Relaxed structures from a DFT study of interstitial Au at the 90° Shockley partial in Si (Fd-3m)

They can include metastable forms and reference structures, such as a clean host or a free molecule. Learned potentials proposed many of the starting structures, and made any amorphous part.

The defect in the dipole's cell (AuSi576, charge +1), relaxed in r2SCAN:
577
Lattice="18.8602 -18.9094 0.0129 21.0645 18.9094 -0.0214 0 0 15.3992" pbc="T T T"
Si 19.641 -16.147 0.017
Si 21.829 -15.347 0.018
Si 15.073 -12.989 0.014
Si 21.739 -12.99 0.013
Si 17.295 -12.199 0.016
Si 23.924 -12.162 0.012
Si 10.55 -9.857 0.017
Si 17.263 -9.835 0.012
Si 23.899 -9.821 0.008
Si 19.489 -9.054 0.011
Si 19.517 -6.694 0.011
Si 26.126 -6.703 0.001
Si 8.26 -5.88 0.01
Si 15.072 -5.895 0.005
Si 21.746 -5.91 0.008
Si 28.338 -5.936 0.026
Si 21.844 -3.553 0.007
Si 28.384 -3.586 0.038
Si 15.169 -3.529 0.005
Si 3.68 -2.755 0.019
Si 17.444 -2.756 0.006
Si 24.086 -2.79 0.001
Si 17.74 -0.408 0.015
Si 1.083 0.4 0.027
Si 19.979 0.4 -0.001
Si 20.258 2.75 0.01
Si 34.016 2.723 0.009
Si 7.339 2.79 0.001
Si 26.989 2.775 0.011
Si 13.744 2.893 0.017
Si 29.337 3.432 0.05
Si 15.954 3.603 0.008
Si 22.505 3.551 0.012
Si 36.229 3.557 0.002
Si 29.364 5.836 0.026
Si 16.017 5.937 0.01
Si 22.616 5.909 0.008
Si 18.226 6.711 0.005
Si 24.859 6.69 0.014
Si 31.611 6.651 0.001
Si 11.644 9.058 -0.01
Si 18.249 9.057 0.005
Si 24.892 9.055 0.006
Si 13.851 9.817 0.024
Si 27.129 9.833 0.015
Si 20.456 9.851 -0.001
Si 20.423 12.207 -0.005
Si 27.104 12.209 0.001
Si 16.022 12.935 -0.011
Si 22.631 12.999 -0.005
Si 22.537 15.357 -0.009
Si 18.106 16.134 -0.012
Si 3.348 -0.396 0.079
Si 7.629 0.428 0.071
Si 26.612 0.443 0.057
Si 13.83 12.149 0.054
Si 30.613 -2.9 0.156
Si 13.349 0.611 0.264
Si 31.154 -0.667 0.699
Si 11.135 0.615 1.254
Si 33.389 -0.585 1.67
Si 11.721 -3.422 1.806
Si 10.578 2.866 1.76
Si 16.326 -16.14 1.939
Si 18.527 -15.341 1.942
Si 18.424 -12.985 1.938
Si 25.024 -12.96 1.922
Si 13.9 -12.249 1.938
Si 20.632 -12.197 1.936
Si 13.894 -9.858 1.93
Si 20.598 -9.842 1.933
Si 27.188 -9.823 1.907
Si 16.135 -9.06 1.939
Si 29.406 -9.101 1.925
Si 9.432 -9.034 1.944
Si 22.806 -9.045 1.935
Si 29.402 -6.78 1.933
Si 16.167 -6.684 1.942
Si 22.832 -6.695 1.934
Si 9.436 -6.631 1.93
Si 18.415 -5.908 1.938
Si 25.048 -5.919 1.929
Si 11.689 -5.82 1.869
Si 25.134 -3.568 1.939
Si 4.834 -3.531 1.947
Si 18.519 -3.544 1.941
Si 33.746 -2.891 1.922
Si 20.771 -2.753 1.933
Si 14.058 -2.701 1.909
Si 21.039 -0.4 1.922
Si 23.311 0.398 1.885
Si 37.714 0.409 1.909
Si 4.075 2.762 1.933
Si 16.967 2.753 1.937
Si 23.611 2.75 1.928
Si 32.739 3.393 1.932
Si 19.192 3.548 1.936
Si 6.227 3.607 1.904
Si 12.712 3.727 1.922
Si 32.723 5.809 1.922
Si 19.297 5.903 1.931
Si 25.98 5.906 1.943
Si 12.736 6.034 1.93
Si 14.951 6.733 1.934
Si 21.52 6.702 1.931
Si 8.343 6.764 1.861
Si 28.268 9.038 1.939
Si 14.957 9.06 1.943
Si 21.556 9.062 1.928
Si 17.154 9.845 1.929
Si 23.779 9.854 1.928
Si 17.121 12.188 1.926
Si 23.755 12.217 1.923
Si 19.311 12.989 1.921
Si 25.979 13.013 1.926
Si 19.214 15.339 1.912
Si 21.398 16.146 1.914
Si 21.084 18.505 1.923
Si 31.6 -6.029 2.021
Si 27.342 -2.783 1.965
Si 7.058 -2.704 1.956
Si 14.53 -0.374 2.01
Si 27.56 -0.417 2.017
Si 4.478 0.415 2
Si 16.747 0.4 1.962
Si 30.394 2.642 2.039
Si 25.889 3.54 1.961
Si 28.251 6.639 1.965
Si 31.58 -3.707 2.099
Si 6.791 -0.338 2.106
Si 29.819 0.33 2.378
Si 11.234 -0.342 3.462
Si 34.277 0.354 3.689
Si 9.468 3.681 3.695
Si 26.09 -9.076 3.839
Si 12.778 -9.027 3.847
Si 12.793 -6.628 3.825
Si 10.66 -2.647 3.754
Si 24.281 -0.407 3.847
Si 36.582 -0.415 3.78
Si 1.103 0.407 3.844
Si 33.994 2.716 3.83
Si 13.686 2.78 3.827
Si 36.217 3.54 3.835
Si 9.45 6.005 3.763
Si 18.24 9.037 3.85
Si 20.415 12.196 3.846
Si 27.147 12.259 3.847
Si 22.621 12.99 3.846
Si 22.521 15.345 3.839
Si 18.111 16.146 3.834
Si 19.647 -16.144 3.868
Si 21.833 -15.342 3.869
Si 15.068 -13.004 3.858
Si 21.734 -12.992 3.862
Si 17.292 -12.21 3.861
Si 23.927 -12.196 3.857
Si 10.549 -9.864 3.864
Si 23.89 -9.854 3.856
Si 17.264 -9.846 3.859
Si 19.489 -9.06 3.858
Si 19.521 -6.701 3.858
Si 26.092 -6.749 3.852
Si 28.306 -6.046 3.853
Si 15.056 -5.868 3.864
Si 21.745 -5.907 3.858
Si 8.323 -5.799 3.864
Si 28.324 -3.739 3.865
Si 21.845 -3.551 3.857
Si 34.819 -3.609 3.875
Si 15.128 -3.492 3.87
Si 8.311 -3.385 3.854
Si 3.656 -2.764 3.863
Si 24.071 -2.762 3.858
Si 17.422 -2.743 3.868
Si 3.334 -0.404 3.869
Si 17.719 -0.394 3.924
Si 13.431 0.424 3.901
Si 19.988 0.399 3.879
Si 26.486 0.401 3.888
Si 26.982 2.723 3.903
Si 20.267 2.75 3.86
Si 7.294 2.892 3.856
Si 15.903 3.549 3.858
Si 22.515 3.547 3.855
Si 29.357 5.83 3.917
Si 15.995 5.9 3.857
Si 22.625 5.912 3.852
Si 31.61 6.641 3.856
Si 18.209 6.687 3.854
Si 24.866 6.708 3.861
Si 11.643 6.768 3.851
Si 11.64 9.088 3.857
Si 24.906 9.079 3.853
Si 13.86 9.803 3.876
Si 20.446 9.84 3.852
Si 27.149 9.868 3.856
Si 13.849 12.124 3.908
Si 16.021 12.955 3.857
Si 30.46 -2.886 4.026
Si 29.325 3.429 3.982
Si 7.702 0.602 4.123
Si 29.91 -0.642 4.57
Si 9.906 0.606 5.123
Si 27.705 -0.624 5.572
Si 10.445 2.849 5.627
Si 11.711 -3.432 5.739
Si 33.432 -0.433 5.705
Si 37.701 0.4 5.706
Si 8.357 6.743 5.714
Si 21.105 18.512 5.742
Si 16.303 -16.151 5.785
Si 18.51 -15.354 5.791
Si 18.414 -12.996 5.789
Si 25.023 -12.947 5.796
Si 13.943 -12.201 5.783
Si 20.623 -12.208 5.788
Si 20.587 -9.853 5.786
Si 13.917 -9.826 5.77
Si 27.195 -9.834 5.759
Si 22.795 -9.063 5.78
Si 29.4 -9.072 5.792
Si 9.43 -9.041 5.79
Si 16.152 -9.046 5.782
Si 16.181 -6.679 5.779
Si 22.815 -6.717 5.783
Si 29.399 -6.75 5.799
Si 9.435 -6.64 5.786
Si 31.606 -6.018 5.837
Si 18.426 -5.906 5.782
Si 25.026 -5.95 5.777
Si 11.682 -5.828 5.763
Si 25.085 -3.615 5.784
Si 4.818 -3.548 5.78
Si 18.531 -3.547 5.782
Si 27.293 -2.906 5.773
Si 20.779 -2.751 5.783
Si 33.705 -2.797 5.778
Si 7.028 -2.706 5.771
Si 14.019 -2.695 5.819
Si 21.051 -0.401 5.798
Si 4.316 0.408 5.822
Si 16.588 0.406 5.849
Si 23.282 0.41 5.784
Si 16.953 2.748 5.787
Si 4.078 2.772 5.782
Si 23.595 2.759 5.788
Si 19.186 3.541 5.782
Si 25.865 3.549 5.8
Si 32.862 3.516 5.786
Si 6.236 3.628 5.8
Si 12.659 3.579 5.753
Si 12.705 5.922 5.76
Si 19.294 5.899 5.779
Si 25.969 5.912 5.79
Si 32.787 5.889 5.775
Si 14.919 6.684 5.782
Si 21.52 6.693 5.778
Si 28.227 6.676 5.809
Si 14.944 9.021 5.793
Si 21.555 9.053 5.775
Si 28.258 9.059 5.786
Si 17.146 9.814 5.774
Si 23.777 9.846 5.778
Si 17.125 12.157 5.767
Si 23.749 12.209 5.771
Si 19.308 12.988 5.769
Si 25.971 12.998 5.77
Si 19.22 15.345 5.761
Si 21.406 16.15 5.764
Si 31.586 -3.697 5.886
Si 6.525 -0.373 5.883
Si 14.266 -0.334 5.948
Si 30.64 2.685 5.885
Si 31.258 0.379 6.153
Si 9.813 -0.373 7.309
Si 26.756 0.343 7.549
Si 10.409 -2.68 7.596
Si 24.441 -0.409 7.642
Si 34.521 0.372 7.603
Si 9.464 3.672 7.587
Si 9.442 5.993 7.64
Si 19.641 -16.148 7.718
Si 21.829 -15.348 7.718
Si 15.074 -12.992 7.713
Si 21.738 -12.991 7.713
Si 17.295 -12.2 7.716
Si 23.923 -12.164 7.712
Si 10.551 -9.857 7.716
Si 17.263 -9.835 7.712
Si 23.899 -9.823 7.708
Si 19.489 -9.052 7.711
Si 12.787 -9.048 7.697
Si 26.107 -9.045 7.684
Si 12.815 -6.663 7.675
Si 19.519 -6.692 7.712
Si 26.128 -6.705 7.699
Si 8.26 -5.879 7.71
Si 15.072 -5.894 7.706
Si 21.747 -5.903 7.709
Si 28.341 -5.942 7.721
Si 28.387 -3.597 7.728
Si 34.82 -3.638 7.672
Si 8.185 -3.507 7.698
Si 15.168 -3.529 7.705
Si 21.851 -3.544 7.711
Si 3.68 -2.755 7.719
Si 17.442 -2.756 7.707
Si 24.085 -2.753 7.704
Si 17.736 -0.407 7.718
Si 36.729 -0.411 7.662
Si 1.079 0.398 7.731
Si 19.973 0.401 7.704
Si 20.258 2.75 7.711
Si 27.023 2.704 7.676
Si 34.021 2.708 7.71
Si 7.339 2.789 7.7
Si 13.744 2.893 7.717
Si 29.331 3.449 7.734
Si 22.506 3.549 7.712
Si 15.953 3.602 7.709
Si 36.229 3.553 7.702
Si 29.362 5.843 7.717
Si 16.017 5.936 7.71
Si 22.616 5.908 7.708
Si 11.647 6.73 7.679
Si 18.225 6.711 7.704
Si 24.857 6.691 7.714
Si 31.611 6.652 7.697
Si 11.647 9.05 7.684
Si 18.249 9.057 7.704
Si 24.891 9.057 7.707
Si 13.856 9.804 7.716
Si 27.127 9.835 7.714
Si 20.455 9.852 7.7
Si 13.84 12.132 7.74
Si 20.423 12.207 7.696
Si 27.103 12.21 7.701
Si 16.026 12.936 7.683
Si 22.629 13.001 7.696
Si 22.536 15.359 7.692
Si 18.112 16.135 7.683
Si 30.603 -2.872 7.838
Si 3.346 -0.397 7.781
Si 7.629 0.427 7.771
Si 13.349 0.611 7.964
Si 31.16 -0.626 8.301
Si 11.135 0.615 8.954
Si 33.338 -0.614 9.355
Si 11.72 -3.422 9.506
Si 10.578 2.866 9.46
Si 16.325 -16.144 9.64
Si 18.526 -15.343 9.643
Si 18.424 -12.987 9.638
Si 25.023 -12.963 9.622
Si 13.9 -12.249 9.636
Si 20.631 -12.198 9.636
Si 13.895 -9.857 9.629
Si 20.598 -9.842 9.633
Si 27.187 -9.828 9.604
Si 16.135 -9.06 9.639
Si 29.408 -9.115 9.62
Si 9.432 -9.034 9.642
Si 22.807 -9.044 9.634
Si 29.408 -6.799 9.62
Si 16.168 -6.684 9.641
Si 22.836 -6.693 9.632
Si 9.436 -6.631 9.63
Si 18.415 -5.907 9.638
Si 25.052 -5.913 9.624
Si 11.688 -5.82 9.569
Si 25.146 -3.559 9.625
Si 4.834 -3.532 9.648
Si 18.519 -3.543 9.642
Si 33.762 -2.903 9.614
Si 20.77 -2.751 9.632
Si 14.057 -2.7 9.609
Si 21.047 -0.4 9.619
Si 27.607 -0.419 9.572
Si 23.319 0.394 9.57
Si 37.702 0.404 9.617
Si 23.62 2.745 9.624
Si 4.075 2.76 9.633
Si 16.966 2.755 9.639
Si 32.74 3.396 9.623
Si 19.191 3.549 9.637
Si 25.91 3.505 9.622
Si 6.226 3.605 9.604
Si 12.712 3.727 9.622
Si 32.724 5.81 9.618
Si 19.296 5.904 9.631
Si 25.987 5.881 9.625
Si 12.735 6.034 9.63
Si 14.951 6.732 9.635
Si 21.52 6.702 9.631
Si 8.342 6.76 9.56
Si 28.267 9.038 9.637
Si 14.957 9.059 9.643
Si 21.555 9.061 9.628
Si 17.154 9.845 9.628
Si 23.778 9.854 9.629
Si 17.12 12.187 9.623
Si 23.755 12.218 9.624
Si 19.31 12.989 9.621
Si 25.979 13.012 9.627
Si 19.212 15.34 9.611
Si 21.396 16.146 9.615
Si 21.076 18.503 9.628
Si 31.606 -6.053 9.698
Si 31.608 -3.738 9.74
Si 27.363 -2.784 9.653
Si 7.057 -2.704 9.656
Si 14.528 -0.373 9.711
Si 4.478 0.414 9.7
Si 16.745 0.401 9.664
Si 30.392 2.668 9.708
Si 28.25 6.64 9.656
Si 6.791 -0.339 9.807
Si 29.816 0.362 9.892
Si 11.234 -0.342 11.163
Si 34.232 0.334 11.38
Si 9.468 3.681 11.395
Si 26.09 -9.078 11.536
Si 12.778 -9.026 11.546
Si 26.094 -6.752 11.545
Si 12.793 -6.627 11.524
Si 28.314 -6.07 11.539
Si 28.355 -3.767 11.534
Si 24.079 -2.76 11.543
Si 10.659 -2.648 11.454
Si 24.304 -0.406 11.528
Si 36.556 -0.419 11.488
Si 1.101 0.407 11.545
Si 26.51 0.418 11.459
Si 33.985 2.706 11.524
Si 13.685 2.781 11.528
Si 22.52 3.545 11.548
Si 36.21 3.533 11.533
Si 9.45 6.005 11.463
Si 24.873 6.694 11.547
Si 24.909 9.069 11.547
Si 20.414 12.196 11.547
Si 27.147 12.256 11.547
Si 22.619 12.989 11.547
Si 22.518 15.345 11.54
Si 18.11 16.146 11.535
Si 19.647 -16.145 11.568
Si 21.833 -15.342 11.569
Si 15.064 -13.009 11.557
Si 21.734 -12.992 11.561
Si 17.289 -12.213 11.56
Si 23.926 -12.198 11.556
Si 10.549 -9.862 11.562
Si 23.89 -9.855 11.554
Si 17.263 -9.847 11.558
Si 19.489 -9.061 11.557
Si 19.522 -6.701 11.556
Si 15.056 -5.868 11.564
Si 21.748 -5.906 11.555
Si 8.323 -5.8 11.564
Si 21.85 -3.55 11.552
Si 34.823 -3.619 11.569
Si 15.128 -3.492 11.57
Si 8.311 -3.386 11.554
Si 3.655 -2.764 11.564
Si 17.421 -2.743 11.567
Si 3.333 -0.405 11.57
Si 17.721 -0.394 11.623
Si 13.43 0.425 11.602
Si 19.991 0.399 11.574
Si 20.27 2.75 11.558
Si 26.992 2.732 11.586
Si 7.294 2.892 11.556
Si 15.902 3.552 11.559
Si 29.359 5.836 11.609
Si 15.994 5.903 11.56
Si 22.628 5.909 11.551
Si 31.611 6.644 11.551
Si 18.208 6.689 11.554
Si 11.643 6.768 11.552
Si 18.238 9.039 11.55
Si 11.639 9.088 11.558
Si 13.859 9.805 11.576
Si 20.445 9.841 11.553
Si 27.15 9.864 11.556
Si 13.846 12.126 11.603
Si 16.021 12.949 11.558
Si 30.511 -2.942 11.662
Si 29.328 3.439 11.659
Si 7.703 0.602 11.823
Si 30.016 -0.677 12
Si 9.906 0.606 12.823
Si 27.822 -0.726 12.975
Si 10.445 2.85 13.328
Si 11.711 -3.432 13.439
Si 27.32 -2.945 13.446
Si 33.424 -0.457 13.431
Si 37.694 0.398 13.401
Si 8.357 6.745 13.413
Si 21.101 18.511 13.441
Si 16.299 -16.152 13.484
Si 18.508 -15.355 13.491
Si 18.413 -12.996 13.489
Si 25.023 -12.946 13.495
Si 13.943 -12.2 13.482
Si 20.623 -12.208 13.487
Si 20.588 -9.853 13.485
Si 13.916 -9.825 13.469
Si 27.195 -9.832 13.459
Si 22.797 -9.063 13.478
Si 29.4 -9.069 13.494
Si 9.431 -9.042 13.489
Si 16.152 -9.046 13.481
Si 16.182 -6.679 13.477
Si 22.818 -6.717 13.48
Si 29.396 -6.746 13.501
Si 9.434 -6.641 13.485
Si 25.032 -5.952 13.471
Si 31.605 -6.017 13.537
Si 18.427 -5.906 13.48
Si 11.682 -5.829 13.463
Si 25.096 -3.616 13.466
Si 4.818 -3.549 13.479
Si 18.532 -3.548 13.479
Si 20.782 -2.753 13.478
Si 33.714 -2.814 13.48
Si 7.027 -2.707 13.47
Si 14.019 -2.695 13.518
Si 21.058 -0.403 13.491
Si 4.318 0.409 13.52
Si 16.589 0.407 13.547
Si 23.294 0.412 13.461
Si 16.955 2.748 13.486
Si 4.079 2.773 13.482
Si 23.595 2.761 13.486
Si 19.188 3.541 13.479
Si 25.863 3.548 13.486
Si 32.864 3.524 13.478
Si 6.236 3.629 13.5
Si 12.658 3.581 13.455
Si 12.704 5.925 13.462
Si 19.295 5.9 13.478
Si 25.971 5.911 13.484
Si 32.785 5.895 13.473
Si 14.916 6.69 13.485
Si 21.522 6.692 13.476
Si 28.231 6.667 13.51
Si 14.939 9.029 13.498
Si 21.555 9.053 13.474
Si 28.26 9.054 13.488
Si 17.145 9.815 13.476
Si 23.779 9.84 13.474
Si 17.122 12.157 13.47
Si 23.75 12.204 13.468
Si 19.306 12.988 13.47
Si 25.972 12.997 13.47
Si 19.216 15.345 13.463
Si 21.403 16.149 13.465
Si 31.588 -3.695 13.579
Si 6.526 -0.373 13.582
Si 14.266 -0.334 13.648
Si 30.636 2.701 13.559
Si 31.205 0.374 13.751
Si 9.813 -0.373 15.009
Au 28.944 0.002 14.965
Si 10.409 -2.68 15.296
Si 24.381 -0.448 15.339
Si 34.522 0.392 15.294
Si 9.464 3.674 15.287
Si 9.442 5.996 15.34
Si 12.787 -9.048 15.397
Si 26.107 -9.043 15.384
Si 12.815 -6.663 15.374
Si 34.813 -3.639 15.384
Si 8.185 -3.507 15.397
Si 36.727 -0.411 15.36
Si 11.646 6.736 15.382
